Calculated properties

* Bi$_{2}$GeTe$_{4}$, neutral tellurium vacancy (3-fold site) in a sheet, 28-atom host supercell: GGA-PBE (remark: doubtful) IP 4.68 eV
* AuI$_{3}$Rb(010) (space group C2/m), 11.8 Å slab: r²SCAN IP 6.15 eV
* SSeW, freestanding sheet: revTPSS (remark: doubtful) IP 5.80 eV
* AsCd$_{2}$I(11-20) (space group R3m), 4.5 Å slab: GGA-PBE IP 5.40 eV
* 10H-lead(II) iodide (space group P3m1), freestanding sheet, number of layers: 2: GGA-PBEsol IP 6.35 eV
* O$_{5}$TiW(100) (space group Pmn2$_{1}$), 5.7 Å slab: r²SCAN IP 7.24 eV
* ZrO2 (space group P42/nmc), (100) surface, 8.9 Å film: HSE06@PBE IP 6.23 eV
* zinc blende tin carbide(110), film thickness: 7.1 Å, termination: H: GGA-PBEsol IP 4.57 eV
* ordered In$_{0.4}$Ga$_{0.2}$Al$_{0.4}$P(11-20) (space group R3m), 8.0 Å slab: HSE06+D3(BJ) IP 5.92 eV
* ordered Hf$_{0.5}$Ti$_{0.5}$O$_{2}$(001) (space group C2/m), 21.7 Å slab: GGA-PBE IP 6.79 eV
* GeSiO4 (space group I41md), (110) surface, 6.5 Å film: GGA-PBEsol IP 8.51 eV
* ordered Sn$_{0.5}$Si$_{0.5}$O$_{2}$(100) (space group P-42$_{1}$m), 6.7 Å slab: DFT-LDA IP 7.99 eV
* Si$_{2}$N$_{2}$O (disilicon dinitride oxide), thin (110)-oriented layer, thickness ~14 Å, P replacing the outermost N atoms: revPBE+D3 IP 5.75 eV
* ordered W$_{0.5}$Mo$_{0.5}$Te$_{2}$ (space group Cm), freestanding sheet, number of layers: 2: DFT-LDA (remark: doubtful) IP 5.11 eV
* HINaRb(110) (space group P4mm), 6.1 Å slab: PBE+D3(BJ) IP 4.58 eV
* ZnTe (zinc telluride), thin (110)-oriented layer, thickness ~9 Å, S replacing the outermost Te atoms: GGA-PBE IP 5.47 eV
* ordered W$_{0.5}$Mo$_{0.5}$Se$_{2}$ (space group Pmmn), freestanding sheet, 1 monolayer: BLYP IP 4.95 eV
* zinc blende gallium nitride(110), 9.5 Å slab: HSE06@PBE IP 6.64 eV [experimental value: GaN (P63mc): ionisation energy 7.5 eV (p-type; sum of electron affinity and band gap)]
* 2H-tin disulfide (space group P-3m1), freestanding sheet, number of layers: 2: DFT-LDA IP 6.78 eV [experimental value: SnS2 (P-3m1): ionisation energy 6.54 eV]
* monoclinic AlNbO4 (space group C2/m), (100) surface, 11.6 Å film: GGA-PBE IP 7.85 eV
* Ca$_{2}$NH (calcium nitride hydride) (space group P-3m1), (10-10)-oriented surface, 6.0 Å slab: DFT-LDA IP 3.82 eV
* Ag$_{3}$Cl$_{4}$Li(100) (space group C2/m), 19.1 Å slab: GGA-PBE IP 6.02 eV
* PbSe (lead selenide), freestanding sheet: HSE06@PBE IP 4.79 eV
* Mg$_{2}$Sb$_{2}$Yb(0001) (space group P-3m1), 14.8 Å slab: r2SCAN+D3(BJ) (remark: 4f levels left out) IP 3.93 eV
* Cd$_{2}$MgO$_{6}$Zn$_{3}$(10-10) (space group P31m), 10.2 Å slab: GGA-PBE IP 5.77 eV
* SiO$_{2}$ (silica) (space group Pna2$_{1}$), (100)-oriented surface, 10.2 Å slab: revPBE IP 6.78 eV [experimental value: SiO2 (amorphous): ionisation energy 9.4 eV]
* GeSb$_{2}$Se$_{4}$ (space group R3m), freestanding sheet, 1 monolayer: r2SCAN+rVV10 (remark: doubtful) IP 5.82 eV
* GaAl2AsSb2 (space group Imm2), (100) surface, 8.5 Å film: r2SCAN+D3(BJ) IP 5.17 eV
* ordered Mg$_{0.2}$Cd$_{0.8}$Se(11-20) (space group R3m), 4.4 Å slab: r2SCAN+D3(BJ) IP 6.14 eV
* CSi$_{5}$(100) (space group Imm2), 3.5 Å slab: GGA-PBEsol IP 5.21 eV
* lautite (CuAsS) (space group Pnma), (100) surface, 11.3 Å film: rSCAN IP 4.51 eV
* ilmenite-type ZnSnO3 (space group R-3), (0001) surface, 9.5 Å film: PBE+D3(BJ) IP 7.04 eV